{"formula": "Zn₂GeSiP₄", "sg": "I4̄, #82", "case": "T = 300 K", "xc": "DFT (r2SCAN)", "lattice contribution to the thermal conductivity [W/m·K]": 31, "phonon thermal conductivity of the isotopically pure crystal [W/m·K]": 32, "κph with boundary scattering for 100 nm grains [W/m·K]": 7.4, "thermal diffusivity due to phonons [mm²/s]": 17, "isochoric heat capacity Cv [MJ/(m³ K)]": 1.83, "Cv-weighted anharmonic phonon linewidth as % of frequency": 0.74}
{"formula": "Sr₃Al₂As₄", "sg": "C2/c, #15", "case": "T = 300 K", "xc": "r²SCAN+rVV10", "median MFP of heat-carrying phonons [nm]": 34, "median group velocity of heat-carrying phonons [km s⁻¹]": 2.5, "median heat-carrier lifetime [ps]": 12}
{"formula": "MgPSeS₂", "sg": "C2/m, #12", "xc": "hybrid DFT (HSE06)", "optical dielectric constant": 5.00, "index of refraction": 2.24, "birefringence": 0.381, "R (below Eg)": 0.146, "optical polarizability [Å³ per formula unit]": 15.1}
{"formula": "BaP₂O₆", "sg": "P2₁2₁2₁, #19", "xc": "DFT (r2SCAN)", "remark": "without LO-TO splitting", "highest phonon wavenumber at q = 0 (without LO–TO splitting) [1/cm]": 1334}
{"formula": "CaCuBi", "sg": "P6₃/mmc, #194", "xc": "r²SCAN + SOC", "remark": "The undoped crystal's own electrons and holes change the coefficient by 10 μV/K or more up to 10²⁰ per cm³ at 300 K, up to 10²⁰ at 600 K and up to 10²⁰ at 900 K, and the second set's often at heavier doping and lower temperature too. Those values, of which some even have their sign reversed, hang on the overlap, and on giving electrons and holes the same relaxation time. r2SCAN can close a real gap", "undoped Seebeck coefficient at 300 K in the density-of-states scattering model [μV/K]": 50, "undoped Seebeck coefficient at 600 K in the density-of-states scattering model [μV/K]": 67, "undoped Seebeck coefficient at 900 K in the density-of-states scattering model [μV/K]": 59}
{"formula": "BaY₆Si₃B₆O₂₄F₂", "sg": "P3m1, #156", "xc": "DFT (r2SCAN)", "heat capacity per unit mass at constant volume and 298 K [J/(g K)]": 0.533}
{"formula": "RbSmSe₂", "sg": "R3̄m, #166", "case": "holes", "xc": "hybrid DFT (HSE06)", "S at carrier concentration 1e+18 cm⁻³ and T = 600 K [μV/K]": 629, "S at carrier concentration 1e+19 cm⁻³ and T = 600 K [μV/K]": 432, "S at carrier concentration 1e+20 cm⁻³ and T = 600 K [μV/K]": 239, "S at carrier concentration 1e+21 cm⁻³ and T = 600 K [μV/K]": 85}
{"formula": "ScBe5", "sg": "P6/mmm", "xc": "DFT (r2SCAN)", "percentage change in lattice constant a for a volume change of 1%": 0.34, "Δc/c (%) per 1% ΔV/V": 0.33}
{"formula": "InMoO₄F", "sg": "C2/m, #12", "xc": "DFT (r2SCAN)", "static dielectric constant": 6.0}
{"formula": "SrThP₂S₈", "sg": "P4₂/mbc, #135", "case": "T = 600 K", "xc": "r²SCAN+rVV10", "third- to second-order force ratio F3/F2 in percent at classical thermal displacements": 23, "four-phonon share of heat-carrying phonon scattering in per cent": 15, "off-diagonal contribution to lattice thermal conductivity in percent": 19}
{"formula": "NaTbSe₂", "sg": "R3̄m, #166", "case": "negative charge carriers (e⁻)", "xc": "r²SCAN + SOC", "S at carrier concentration 1e+18 cm⁻³ and T = 300 K [μV/K]": -525, "S at carrier concentration 1e+19 cm⁻³ and T = 300 K [μV/K]": -329, "S at carrier concentration 1e+20 cm⁻³ and T = 300 K [μV/K]": -148, "S at carrier concentration 1e+21 cm⁻³ and T = 300 K [μV/K]": -40}
{"formula": "ZrTi₂Ni₂Pd₂As₄", "sg": "Pm, #6", "case": "negative charge carriers (e⁻)", "xc": "HSE06 + SOC", "S at carrier concentration 1e+18 cm⁻³ and T = 300 K [μV/K]": -3, "S at carrier concentration 1e+19 cm⁻³ and T = 300 K [μV/K]": -4, "S at carrier concentration 1e+20 cm⁻³ and T = 300 K [μV/K]": -12, "S at carrier concentration 1e+21 cm⁻³ and T = 300 K [μV/K]": -34}
{"formula": "BaNb2N4", "sg": "Cc", "xc": "DFT (r2SCAN)", "mean energy of the longitudinal polar phonons [meV]": 60}
{"formula": "BaSeO4", "sg": "Pnma", "xc": "DFT (r2SCAN)", "Se–O nearest-neighbor distance [Å]": 1.64, "Ba–O nearest-neighbor distance [Å]": 2.70}
{"formula": "2H-AgInO₂", "xc": "r²SCAN + SOC", "remark": "The undoped crystal's own electrons and holes change the coefficient by 10 μV/K or more up to 10¹⁸ per cm³ at 600 K and up to 10¹⁹ at 900 K, and the second set's often at heavier doping and lower temperature too. Those values, of which some even have their sign reversed, hang on the gap, and on giving electrons and holes the same relaxation time. r2SCAN usually makes a gap too narrow. HSE06 gives these bands a gap of 1.64 eV", "undoped Seebeck coefficient at 600 K in the density-of-states scattering model [μV/K]": -562, "undoped Seebeck coefficient at 900 K in the density-of-states scattering model [μV/K]": -368}
{"formula": "Rb₂GeSi₃O₉", "sg": "P6₃/m, #176", "case": "negative charge carriers (e⁻)", "xc": "HSE06 + SOC", "S at carrier concentration 1e+18 cm⁻³ and T = 900 K [μV/K]": -531, "S at carrier concentration 1e+19 cm⁻³ and T = 900 K [μV/K]": -334, "S at carrier concentration 1e+20 cm⁻³ and T = 900 K [μV/K]": -154}
{"formula": "MgHgSe2", "sg": "Pmn21", "case": "holes", "xc": "r²SCAN + SOC", "remark": "The undoped crystal's own electrons and holes change the coefficient by 10 μV/K or more up to 10¹⁸ per cm³ at 900 K, and the second set's often at heavier doping and lower temperature too. Those values hang on the gap, and on giving electrons and holes the same relaxation time. r2SCAN usually makes a gap too narrow. HSE06 gives these bands a gap of 1.28 eV", "maximum S²σ/τ at 300 K [×10¹⁰ W/(m K² s)]": 4.6, "maximum S²σ/τ at 600 K [×10¹⁰ W/(m K² s)]": 12, "maximum S²σ/τ at 900 K [×10¹⁰ W/(m K² s)]": 23}
{"formula": "MnP₄", "sg": "Cc, #9", "xc": "HSE06 + SOC", "intrinsic S at 900 K [μV/K]": 140}
{"formula": "HgSnS", "sg": "Cmcm, #63", "xc": "r²SCAN+rVV10", "total DOS at the Fermi energy calculated with SOC [per eV per atom]": 0.07}
{"formula": "Ba2MnZrO6", "sg": "Fm-3m", "case": "at 600 K", "xc": "r²SCAN+U", "phonon frequency below which 50% of the heat is carried [1/cm]": 69, "phonon frequency below which 90% of the heat is carried [1/cm]": 287}
{"formula": "ZnMoN₂", "sg": "P6₃mc, #186", "case": "negative charge carriers (e⁻)", "xc": "HSE06 + SOC", "S at carrier concentration 1e+18 cm⁻³ and T = 900 K [μV/K]": -171, "S at carrier concentration 1e+19 cm⁻³ and T = 900 K [μV/K]": -405, "S at carrier concentration 1e+20 cm⁻³ and T = 900 K [μV/K]": -299, "S at carrier concentration 1e+21 cm⁻³ and T = 900 K [μV/K]": -131}
{"formula": "Hg₂Cd₃SeS₄", "sg": "I4̄m2, #119", "case": "negative charge carriers (e⁻)", "xc": "r²SCAN + SOC", "remark": "The undoped crystal's own electrons and holes change the coefficient by 10 μV/K or more up to 10¹⁸ per cm³ at 900 K, and the second set's often at heavier doping and lower temperature too. Those values hang on the gap, and on giving electrons and holes the same relaxation time. r2SCAN usually makes a gap too narrow. HSE06 gives these bands a gap of 0.99 eV", "S at carrier concentration 1e+18 cm⁻³ and T = 600 K [μV/K]": -277, "S at carrier concentration 1e+19 cm⁻³ and T = 600 K [μV/K]": -120}
{"formula": "chalcopyrite CuAlS₂", "case": "XPS Al 2p3/2 signal", "xc": "hybrid DFT (HSE06)", "binding energy with respect to the top of the valence band [eV]": 73.40}
{"formula": "La2Te4O11", "sg": "C2/c", "case": "electrons", "xc": "r²SCAN + SOC", "S at carrier concentration 1e+18 cm⁻³ and T = 600 K [μV/K]": -715, "S at carrier concentration 1e+19 cm⁻³ and T = 600 K [μV/K]": -517, "S at carrier concentration 1e+20 cm⁻³ and T = 600 K [μV/K]": -319, "S at carrier concentration 1e+21 cm⁻³ and T = 600 K [μV/K]": -132}
{"formula": "C14 Laves phase NbCo₂", "xc": "DFT (r2SCAN)", "centroid of the Nb-projected phonon DOS [1/cm]": 137, "centroid of the Co-projected phonon DOS [1/cm]": 196}
{"formula": "BaLa₂PtO₅", "sg": "P4/mbm, #127", "xc": "DFT (r2SCAN)", "remark": "without LO-TO splitting", "highest phonon wavenumber at q = 0 (without LO–TO splitting) [1/cm]": 693}
{"formula": "BaAgAuSe₂", "sg": "Cmme, #67", "case": "negative charge carriers (e⁻)", "xc": "HSE06 + SOC", "highest power factor normalised by the relaxation time at 300 K with a Seebeck coefficient of magnitude no less than 100 microvolts per K [×10¹⁰ W/(m K² s)]": 12}
{"formula": "Sr2CoSi2O7", "sg": "P-421m", "xc": "r²SCAN+U", "heat capacity per unit mass at constant volume and 298 K [J/(g K)]": 0.530}
{"formula": "CuScZrSe4", "sg": "Imma", "xc": "r²SCAN + SOC", "remark": "The undoped crystal's own electrons and holes change the coefficient by 10 μV/K or more up to 10¹⁹ per cm³ at 300 K, up to 10²⁰ at 600 K and up to 10²⁰ at 900 K, and the second set's often at heavier doping and lower temperature too. Those values, of which some even have their sign reversed, hang on the overlap, and on giving electrons and holes the same relaxation time. r2SCAN can close a real gap. HSE06 gives these bands a gap of 0.31 eV", "undoped conductivity σ divided by scattering time τ at 300 K [×10¹⁸ per Ω m s]": 1.5, "undoped conductivity σ divided by scattering time τ at 600 K [×10¹⁸ per Ω m s]": 3.3, "undoped conductivity σ divided by scattering time τ at 900 K [×10¹⁸ per Ω m s]": 5.7}
{"formula": "Ba2AlTaO6", "sg": "Fm-3m", "case": "at 300 K", "xc": "DFT (r2SCAN)", "third- to second-order force ratio F3/F2 in percent at classical thermal displacements": 13, "four-phonon share of heat-carrying phonon scattering in per cent": 4, "off-diagonal contribution to lattice thermal conductivity in percent": 4}
{"formula": "MnTiO4", "sg": "P21/c", "xc": "r²SCAN+U", "vibrational Helmholtz free energy at 50 K [meV/atom]": 76, "vibrational Helmholtz free energy at 100 K [meV/atom]": 76, "vibrational Helmholtz free energy at 200 K [meV/atom]": 70, "vibrational Helmholtz free energy at 298 K [meV/atom]": 58, "vibrational Helmholtz free energy at 600 K [meV/atom]": -12, "vibrational Helmholtz free energy at 1000 K [meV/atom]": -160}
{"formula": "ordered Hg₀.₅Zn₀.₅Te", "sg": "P4̄m2, #115", "case": "holes", "xc": "HSE06 + SOC", "S at carrier concentration 1e+18 cm⁻³ and T = 600 K [μV/K]": 504, "S at carrier concentration 1e+19 cm⁻³ and T = 600 K [μV/K]": 317, "S at carrier concentration 1e+20 cm⁻³ and T = 600 K [μV/K]": 160, "S at carrier concentration 1e+21 cm⁻³ and T = 600 K [μV/K]": 52}